Q: What does rev-vdW-DF2//r²SCAN+rVV10 give for the reaction O-H* + ZnEt2 → O-ZnEt* + C2H6 (first ligand exchange) on hydroxylated monoclinic HfO2(001) with 7.6×10¹⁴ cm⁻² bridging OH groups (1.06 nm² cell) (remark: not checked against measurements)?
A: The adsorption energy before reaction (negative if bound) is -0.80 eV, the reaction energy (from the separated reactants to the separated products) is -1.78 eV, the reaction energy (from the separated reactants to the adsorbed products, before desorption) is -2.07 eV and the desorption energy of the gaseous product is 0.29 eV.

Q: What does transition-state theory on rev-vdW-DF2//r²SCAN+rVV10 give for the reaction AlMe3 → AlMe2* + Me* (AlMe3 = trimethylaluminium) at a full inhibitor layer of aniline (bound by aniline + OH* → C6H6N* + H2O; 4.5 per nm²), less one molecule per cell, on amorphous Al2O3 with 7.2 OH per 100 Å² of surface (1.11 nm² cell, gas at 10 Pa) (remark: not checked against measurements; one patch of a glass that a learned potential made; the product can fall back, so it assumes a further step that takes 1 s; the slab has a lower form; with estimated vibrations)?
A: The log10 of the net rate per site in s⁻¹, ignoring competing reactions (150 °C) is -3.7, the log10 of the net rate per site in s⁻¹, ignoring competing reactions (250 °C) is -6.0 and the log10 of the net rate per site in s⁻¹, ignoring competing reactions (350 °C) is -7.6.

Q: What does HSE06 on r²SCAN geometries give for an O atom (bonded to 2 In, 1 Ga and 1 Zn; 3.28 Å from the defect) at an O vacancy (charge +2; the missing O was bonded to 2 In, 1 Ga and 1 Zn; nearest metals In at 2.4 Å, In at 2.5 Å, Zn at 2.5 Å, Ga at 2.9 Å and Ga at 3.4 Å) in amorphous phase of InGaZnO4 (3 K/ps quench) (remark: such values missed their lab check; a learned potential made the glass)?
A: The quadrupole coupling C_Q of ¹⁷O is 4.40 MHz.

Q: What does optB88-vdW//rev-vdW-DF2 give for the reaction Mo(PhEt)2* → Mo(cyclo[C(CHCH3)CHCHCHCHCH])(PhEt)* + H* on Mo(110) (PhEt: ethylbenzene) (remark: this method puts whole depositions too far uphill)?
A: The reaction energy (each species adsorbed separately) is -3.21 eV.

Q: What does PBEsol ΔSCF on r²SCAN+rVV10 geometries give for a C atom (in C8H13Pt; bonded to 3 H and Pt; one of 2 alike) of the adsorbed product of the step Pt(MeCp)Me3 → Pt(MeCp)Me2* + Me* on bare Ir(111) slab (coverage 0.98 per nm²) (remark: not checked against measurements; the product may have lower forms)?
A: The core-level C 1s binding-energy shift (relative to C bonded to 3 H and Pt in gaseous Pt(MeCp)Me3, after adding the adsorbate-free surface's work function) is -0.64 eV.

Q: What does r2SCAN give for oxygen vacancy near the a-SiO2/a-InGaZnO4 interface (model 2) (0.5 Å into the amorphous InGaZnO4 from interface 1, total charge +1, reaction: H in the O vacancy → the vacancy + H on a nearby anion) (remark: one path at one site in one model; only H's modes are counted; not checked against measurements)?
A: The zero-point correction to the forward barrier (with hydrogen) is -0.103 eV, the zero-point correction to the forward barrier (with deuterium) is -0.073 eV, the zero-point correction to the reverse barrier (with hydrogen) is -0.193 eV, the zero-point correction to the reverse barrier (with deuterium) is -0.136 eV, the zero-point correction to the reaction energy (with hydrogen) is 0.089 eV and the zero-point correction to the reaction energy (with deuterium) is 0.063 eV.

Task: estimate the r2SCAN result for an O atom (bonded to 4 In; 2.59 Å from the defect) at an O vacancy (charge +2; the missing O was bonded to 4 In; nearest metals In at 2.5 Å, In at 2.6 Å, In at 2.6 Å, In at 2.8 Å and In at 3.3 Å) in In2O3 in the amorphous state (remark: such values missed their lab check; a learned potential made the glass).
Answer: quadrupole coupling C_Q of ¹⁷O 2.52 MHz and field-gradient asymmetry η 0.24

Task: estimate the r²SCAN-D4//ωB97X-D3(BJ) result for the gas-phase dissociative ionization e⁻ + Fe(CO)3(SMe2) → Fe(CO)2(SMe2)⁺ + CO + 2 e⁻ (remark: not checked against measurements; a ground state's spin is unsure).
Answer: thermochemical threshold energy at 0 K 8.43 eV

Q: What does binary-encounter-Bethe (BEB) theory on Hartree-Fock orbitals with an ωB97M-V threshold give for gaseous Ni(EtCp)F (name: (ethylcyclopentadienyl)fluoronickel) (remark: not checked against measurements; its ionization threshold is unsure; Hartree-Fock's electronic state may differ from DFT's)?
A: The total electron-impact ionization cross section at 10 eV is 0.261 Å², the total electron-impact ionization cross section at 12 eV is 0.875 Å², the total electron-impact ionization cross section at 15 eV is 1.96 Å², the total electron-impact ionization cross section at 20 eV is 5.31 Å², the total electron-impact ionization cross section at 30 eV is 10.8 Å² and the total electron-impact ionization cross section at 50 eV is 16.1 Å².

Q: What does harmonic transition-state theory on RPBE//rev-vdW-DF2 give for *Pt(CH3)2 + *O → *Pt(CH2)(CH3) + *OH on Pt(111)?
A: The log10 of the forward rate constant in s⁻¹ (200 °C, per site at unit coverages) is -0.5, the log10 of the forward rate constant in s⁻¹ (300 °C, per site at unit coverages) is 1.6, the log10 of the forward rate constant in s⁻¹ (400 °C, per site at unit coverages) is 3.1 and the log10 of the backward rate constant in s⁻¹ (300 °C, per site at unit coverages) is 1.0.

Q: What does LDA give for trilayer MoSe2–WSe2–WSe2 stacked AbA–BaB–AbA from the bottom up (sites lettered from the bottom, anions in capitals, strained to a common lattice) (remark: not checked against measurements)?
A: The spacing between the facing atomic planes of layers 1 and 2 (from the bottom) is 3.059 Å and the spacing between the facing atomic planes of layers 2 and 3 (from the bottom) is 3.069 Å.

Q: What does HSE06 give for a C dangling bond (backed by three C, a C on a Si site of the top layer) with N in place of the C near the interface of SiO2 on the polar faces of 4H-SiC (model 4) (1.1 Å into the 4H-SiC from interface 1, the Si face, (0001), of 4H-SiC against SiO2) (remark: one site in one model)?
A: The net spin moment (charge state 0) is 0.00 μB, the length of the N atom's shortest bond, to C (charge state 0) is 1.565 Å and the intrinsic atomic orbital (IAO) charge of the N atom (charge state 0) is -0.25 e.

Task: estimate the r²SCAN + a Boltzmann size-effect model result for S-Al2CuMg ((110) top surface, current along [1-10], single crystal with fully diffuse surfaces) (remark: not checked against measurements; its bulk resistivity comes from a calculation that missed its lab check).
Answer: square-wire resistivity at 295 K (5 nm wide) 39.9 μΩ cm, square-wire resistivity at 295 K (10 nm wide) 24.0 μΩ cm and square-wire resistivity at 295 K (20 nm wide) 15.9 μΩ cm

Q: What does r²SCAN+rVV10 give for orthorhombic Pca2₁ Hf0.5Zr0.5O2 (clamped to the polar phase's (001) plane at 0% biaxial strain, in its own lowest orientation, one quasi-random Hf16Zr16O64 cell)?
A: The volume per cation site is 33.49 Å³ and the mean in-plane stress (positive if tensile) is 0.0 GPa.

Task: estimate the optB88-vdW//rev-vdW-DF2 result for the dissociation of adsorbed SiHF2 into adsorbed SiF2 and H on Ni/Si-terminated NiSi(010) (b < a < c setting) (remark: the same calculation in rev-vdW-DF2 missed its lab check).
Answer: activation barrier from the adsorbed reactant 0.27 eV

Task: estimate the HSE06 result for O on C's site in 3C-SiC [F-43m] (in its lowest form at each charge) (remark: not checked against measurements).
Answer: isotropic principal value of the elastic dipole (positive if it expands the crystal) (charge +1, Fermi level at the valence band top) -1.6 eV

Task: estimate the PBEsol (partly with r²SCAN force constants) + T-matrix and Boltzmann transport result for a substitutional vanadium impurity in cubic diamond (C) (charge -1, 2 unpaired electrons, no free-carrier scattering, 1e20 defects/cm³) (remark: the same calculation in r2SCAN missed its lab check on dopants that give free carriers; leaves out scattering by the defect's spin or reorientation; from a small supercell, whose images affect the defect strongly).
Answer: lattice thermal conductivity at 200 K 909 W/(m K), lattice thermal conductivity at 400 K 475 W/(m K) and lattice thermal conductivity at 600 K 407 W/(m K)

Q: What does ωB97M-V//ωB97X-D3(BJ) give for gaseous tBuOH (name: tert-butanol)?
A: The change in the cation's energy on relaxing from the neutral's geometry is -0.51 eV.

Task: estimate the r²SCAN+rVV10 result for iodoethane adsorbed on Cu(111) (clean surface) (0.88 nm² cell).
Answer: change in the cell's dipole moment on adsorption (positive if its positive end points outward) 0.58 e Å, change in work function on adsorption -1.17 eV, zero-point correction to the adsorption energy -0.01 eV and harmonic entropy of adsorption (250 °C, 1 bar) -152 J/(mol K)

Q: What does scalar-relativistic ωB97M-V give for an isolated Kr⁰–W⁰ atom pair (lowest electronic state found, relative to the separate atoms) (remark: not checked against measurements; lacks spin-orbit coupling, which matters here)?
A: The interaction energy (1.1 Å apart) is 144.7 eV, the interaction energy (1.2 Å apart) is 95.29 eV, the interaction energy (1.3 Å apart) is 63.94 eV, the interaction energy (1.4 Å apart) is 42.98 eV, the interaction energy (1.5 Å apart) is 28.80 eV and the interaction energy (1.6 Å apart) is 19.30 eV.

Q: What does LAK on r²SCAN geometries give for an In atom (neighbours O at 2.13, 2.18, 2.19 and 2.41 Å; H at 1.77 Å; nearest metal Zn at 3.23 Å; 1.77 Å from the defect) at an O vacancy holding one H (charge -1; as H on metal; the missing O was bonded to 2 In and 1 Ga; nearest metals In at 2.0 Å, In at 2.3 Å, Ga at 2.4 Å, Ga at 3.0 Å and Zn at 3.5 Å) in non-crystalline In–Ga–Zn oxide with [In]:[Ga]:[Zn] = 3:1:2 (remark: such values missed their lab check, which had only other elements; a learned potential made the glass; metals trap two of the electrons, and in HSE06 such forms are almost never as stable as charge +1; the sign means little, as η is near 1)?
A: The quadrupole coupling C_Q of ¹¹⁵In is 204 MHz and the field-gradient asymmetry η is 0.96.

Q: What does r2SCAN give for a Zn atom (neighbours O at 1.96, 1.98, 2.00 and 2.14 Å; H at 1.72 Å; nearest metal In at 3.06 Å; 1.72 Å from the defect) at interstitial H (charge 0; as H on metal; nearest metals Zn at 1.7 Å, Zn at 1.9 Å, Zn at 2.5 Å, Zn at 3.1 Å and Zn at 3.1 Å) in a-InZnO (In:Zn = 1:1) (remark: a learned potential made the glass; the structure isn't a minimum in HSE06; this form is never the stable one in HSE06)?
A: The net s spin on the atom (in its PAW sphere) is -0.007 electrons, the net p spin on the atom (in its PAW sphere) is 0.002 electrons and the net d spin on the atom (in its PAW sphere) is 0.072 electrons.

Q: What does transition-state theory on CCSD(T)//PBE0-D3(BJ) give for the gas-phase reaction GeCl3(OEt) → GeCl3(OH) + C2H4 (remark: not checked against measurements)?
A: The log10 of the high-pressure rate constant in s⁻¹ (200 °C) is -13.9, the log10 of the high-pressure rate constant in s⁻¹ (300 °C) is -9.0 and the log10 of the high-pressure rate constant in s⁻¹ (400 °C) is -5.6.

Task: estimate the PBE0-D3(BJ) result for gaseous TaCl4(NSi2H6) (NSi2H6: disilylamido).
Answer: shortest Ta-Cl distance (centre to ligand) 2.292 Å, longest Ta-Cl distance (centre to ligand) 2.336 Å, Ta-N distance (centre to ligand) 1.910 Å, intrinsic atomic orbital charge on the central Ta 1.38 e and Bader charge on the central Ta 2.64 e

Task: estimate the HSE06 result for Zn-Zr co-doped wurtzite AlN with 12.5% Zn and 12.5% Zr on the cation sites (stress-free, one quasi-random Al36Zn6Zr6N48 cell) (remark: this method missed its lab check).
Answer: calculated band gap (counting any defect levels) 2.95 eV

Task: estimate the ωB97M-V//ωB97X-D3(BJ) result for the gas-phase ion-pair formation e⁻ + MoCl2(CO)2 → MoCl(CO)2⁺ + Cl⁻ + e⁻ (remark: not checked against measurements; a ground state's spin is unsure).
Answer: thermochemical threshold energy at 0 K 8.19 eV

Task: estimate the RPBE//rev-vdW-DF2 result for SiF on tetragonal WSi2(112) with Si termination (remark: the same calculation in rev-vdW-DF2 missed its lab check; the surface itself rearranges).
Answer: formation energy (against HF(g), SiH4(g) and H2(g)) -0.86 eV

Q: What does r2SCAN give for amorphous Ga-Zn-O (Ga:Zn = 1:5) containing one interstitial O2 molecule (charge -1, as a superoxide ion, with O bonded to Ga at 2.17 Å, Zn at 2.27 Å, and O bonded to Ga at 2.09 Å, Zn at 2.22 Å) (remark: a learned potential made the glass)?
A: The O-O bond length is 1.330 Å, the highest harmonic wavenumber of the defect's atoms, with the host held is 1114 cm-1 and the mean Bader charge of that O is -0.43 e.

Task: estimate the PBE0-D3(BJ)//ωB97X-D3(BJ) result for the process SeCl2(g) + e⁻ → SeCl(g) + Cl⁺(g) + 2e⁻ (remark: not checked against measurements).
Answer: thermochemical threshold energy at 0 K 15.48 eV

Task: estimate the scalar-relativistic MP2 result for an isolated He⁰–Ti⁰ atom pair (lowest electronic state found, classical scattering by the repulsive part of the potential, by centre-of-mass energy) (remark: not checked against measurements).
Answer: momentum-transfer cross section (at 100 eV) 1.24 Å², momentum-transfer cross section (at 300 eV) 0.574 Å², momentum-transfer cross section (at 1000 eV) 0.215 Å² and momentum-transfer cross section (at 3000 eV) 0.0674 Å²

Task: estimate the r²SCAN+rVV10 result for Sb adsorbed on free-standing monolayer 1T-HfS2 (remark: not checked against measurements).
Answer: binding energy of the free neutral atom to the sheet (positive if bound) 0.52 eV

Q: What does r²SCAN+rVV10//PBE0-D3(BJ) give for the gas-phase reaction Zn(C2H5)F → ZnHF + C2H4 (remark: not checked against measurements)?
A: The reaction enthalpy at 298 K is 114.6 kJ/mol.